Experimentally, GaAs (F-43m) has a bulk modulus of 75.5 GPa. We ran PBEsol on zinc-blende GaAs (F-43m) and found that its bulk modulus is 69 GPa.
When InAl2N2As (I-4m2, no. 119) is calculated with PET-OMat-S (machine-learned potential), the bulk modulus is 110 GPa.